{"formula": "Ca6Mg5Al", "sg": "C2/m", "case": "neutral Ca vacancy (next to 2 Al, 6 Ca and 6 Mg), 24-atom cell, from the pure elements", "xc": "PBEsol", "ΔEf [eV]": 1.21}
{"formula": "trigonal RhTiP", "sg": "P31m, no. 157", "case": "neutral vacancy on the Ti sublattice, 27-atom host supercell, chemical potentials taken from the elemental phases", "xc": "PET-MAD-S 1.6 (machine-learned potential)", "ΔEf [eV]": 2.47}
{"formula": "tetragonal Sc4CNO2", "sg": "I4/mmm, no. 139", "case": "neutral vacancy on the C sublattice, 40-atom host supercell, chemical potentials taken from the elemental phases", "xc": "SevenNet-l3i5 (machine-learned potential)", "ΔEf [eV]": 2.23}
{"formula": "tetragonal CuAg4", "sg": "I4/mmm, no. 139", "case": "neutral Cu antisite on the Ag site (next to 8 Ag and 4 Cu), copper-rich, 25 atoms/cell", "xc": "BEEF-vdW", "ΔEf [eV]": 0.24}
{"formula": "ScIr2Ga4", "sg": "R-3m", "case": "neutral Ir-on-Ga antisite (10-fold site), 49-atom cell, from the pure elements", "xc": "LDA", "remark": "doubtful: it includes the strain energy of another functional's geometry", "ΔEf [eV]": 0.97}
{"formula": "hexagonal ZrHfSbAs", "sg": "P-6m2, no. 187", "case": "neutral vacancy on the As sublattice, 32-atom host supercell, chemical potentials taken from the elemental phases", "xc": "PBEsol", "ΔEf [eV]": 4.36}
{"formula": "monoclinic Ru2Y4Mg3", "sg": "P2/m, no. 10", "case": "neutral Ru antisite on the Mg site (10-fold site), 36-atom host supercell, chemical potentials taken from the elemental phases", "xc": "PET-MAD-S 1.6 (machine-learned potential)", "ΔEf [eV]": 0.53}
{"formula": "rhombohedral Cu3Na2FrP2", "sg": "R-3m, no. 166", "case": "neutral P antisite on the Cu site, 32-atom host supercell, chemical potentials taken from the elemental phases", "xc": "r2SCAN", "ΔEf [eV]": 1.58}
{"formula": "tetragonal GaCuPt2", "sg": "I4/mmm, no. 139", "case": "neutral Ga antisite on the Cu site, 32-atom host supercell, chemical potentials taken from the elemental phases", "xc": "r2SCAN", "ΔEf [eV]": -0.44}
{"formula": "La2Ru3CoGa4", "sg": "P-4m2", "case": "neutral Ru vacancy (site 1 of 3), 30-atom cell, from the pure elements", "xc": "PBEsol", "ΔEf [eV]": 0.14}
{"formula": "monoclinic Ga3In4Sb7", "sg": "Cm, no. 8", "case": "neutral Sb antisite on the Ga site (site 1 of 3), 42-atom host supercell, chemical potentials taken from the elemental phases", "xc": "r2SCAN", "ΔEf [eV]": 1.43}
{"formula": "orthorhombic V4C2Si", "sg": "Cmcm, no. 63", "case": "neutral vacancy on the vanadium sublattice (3-fold site), 42-atom host supercell, chemical potentials taken from the elemental phases", "xc": "SOGGA", "remark": "doubtful: it includes the strain energy of another functional's geometry", "ΔEf [eV]": 3.76}
{"formula": "trigonal Ge11Si", "sg": "P31m, no. 157", "case": "neutral vacancy on the Ge sublattice (site 2 of 5), germanium-rich, 72 atoms/cell", "xc": "AM05", "remark": "doubtful: it includes the strain energy of another functional's geometry", "ΔEf [eV]": 2.06}
{"formula": "tetragonal V5B2C", "sg": "I4/mcm, no. 140", "case": "neutral native B interstitial, 32-atom host supercell, chemical potentials taken from the elemental phases", "xc": "HSE06", "remark": "doubtful: it includes the strain energy of another functional's geometry", "ΔEf [eV]": 0.42}
{"formula": "In2NP", "sg": "Cm", "case": "neutral In vacancy (site 3 of 6), 36-atom cell, from the pure elements", "xc": "PET-OMat-S (machine-learned potential)", "ΔEf [eV]": 4.27}
{"formula": "Rb2Sn2O3", "sg": "R-3m", "case": "neutral Sn vacancy, 28-atom cell, from the pure elements", "xc": "PBEsol", "remark": "doubtful", "ΔEf [eV]": 4.25}
{"formula": "trigonal HgAcO6I", "sg": "P312, no. 149", "case": "neutral native Hg interstitial, 27-atom host supercell, chemical potentials taken from the elemental phases", "xc": "r2SCAN", "ΔEf [eV]": 2.27}
{"formula": "monoclinic InSc3Y2N6", "sg": "C2, no. 5", "case": "neutral vacancy on the Sc sublattice (site 3 of 3), 36-atom host supercell, chemical potentials taken from the elemental phases", "xc": "r2SCAN", "ΔEf [eV]": 9.72}
{"formula": "monoclinic CaSrSiO4", "sg": "P21/m, no. 11", "case": "neutral Li interstitial defect, 28-atom host supercell, chemical potentials taken from the elemental phases", "xc": "r2SCAN", "ΔEf [eV]": 1.57}
{"formula": "V2W3CN4", "sg": "P3m1", "case": "neutral C vacancy, 40-atom cell, from the pure elements", "xc": "PET-OMat-S (machine-learned potential)", "ΔEf [eV]": 2.10}
{"formula": "tetragonal Al4ZnFe3", "sg": "P4/mmm, no. 123", "case": "neutral Zn antisite on the Fe site (site 2 of 3), 32-atom host supercell, chemical potentials taken from the elemental phases", "xc": "PBEsol", "ΔEf [eV]": 0.28}
{"formula": "HfZr3VN5", "sg": "I4mm", "case": "neutral N vacancy (next to 4 V and 2 Zr), 50-atom cell, from the pure elements", "xc": "SevenNet-l3i5 (machine-learned potential)", "remark": "not the ground state", "ΔEf [eV]": 2.06}
{"formula": "monoclinic Ge7Si", "sg": "Pm, no. 6", "case": "neutral vacancy on the Ge sublattice (site 4 of 7), silicon-rich, 32 atoms/cell", "xc": "HSE06", "remark": "doubtful: it includes the strain energy of another functional's geometry", "ΔEf [eV]": 3.23}
{"formula": "Ni3InSnSe2", "sg": "R-3m", "case": "neutral Sn-on-In antisite, 28-atom cell, from the pure elements", "xc": "r2SCAN", "ΔEf [eV]": 0.50}
{"formula": "tetragonal Ti8N4O", "sg": "P-4m2, no. 115", "case": "neutral vacancy on the Ti sublattice (next to 1 N and 2 O), 26-atom host supercell, chemical potentials taken from the elemental phases", "xc": "PET-OMat-S (machine-learned potential)", "ΔEf [eV]": 2.41}
{"formula": "rhombohedral Al2Au4YMg", "sg": "R-3m, no. 166", "case": "neutral vacancy on the Mg sublattice, 32-atom host supercell, chemical potentials taken from the elemental phases", "xc": "AM05", "remark": "doubtful: it includes the strain energy of another functional's geometry", "ΔEf [eV]": 1.41}
{"formula": "trigonal Al2Ga3BAs6", "sg": "P3m1, no. 156", "case": "neutral Ga antisite on the As site (site 5 of 6), 48-atom host supercell, chemical potentials taken from the elemental phases", "xc": "HSE06", "remark": "doubtful: it includes the strain energy of another functional's geometry", "ΔEf [eV]": 2.41}
{"formula": "tetragonal Pt4GeSi", "sg": "P4/mmm, no. 123", "case": "neutral vacancy on the Si sublattice, 24-atom host supercell, chemical potentials taken from the elemental phases", "xc": "r2SCAN", "ΔEf [eV]": 3.12}
{"formula": "rhombohedral InIrMg2O6", "sg": "R3, no. 146", "case": "neutral native Ir interstitial, 40-atom host supercell, chemical potentials taken from the elemental phases", "xc": "PBEsol", "remark": "not the ground state", "ΔEf [eV]": 1.90}
{"formula": "cubic CaB12Sn", "sg": "Fm-3m, no. 225", "case": "neutral native Sn interstitial, 56-atom host supercell, chemical potentials taken from the elemental phases", "xc": "r2SCAN", "ΔEf [eV]": 5.67}
{"formula": "tetragonal ZrSc4N4", "sg": "I4/m, no. 87", "case": "neutral vacancy on the Sc sublattice, 36-atom host supercell, chemical potentials taken from the elemental phases", "xc": "PET-OMat-S (machine-learned potential)", "ΔEf [eV]": 4.00}
{"formula": "rhombohedral W5V8", "sg": "R-3m, no. 166", "case": "neutral vacancy on the W sublattice (15-fold site), vanadium-rich, 52 atoms/cell", "xc": "r2SCAN", "ΔEf [eV]": 5.31}